HSEsol run on PtCo3Ni [R3m, #160], uniaxial strain ε = -0.75% along [010] finished: average volume per atom = 12.4 A^3/atom
HSE06 hybrid DFT run on Rb3NbSe3Te [Cmc21, #36], Cm-type order, 40% pairs of dissimilar atoms finished: average volume per atom = 39.0 A^3/atom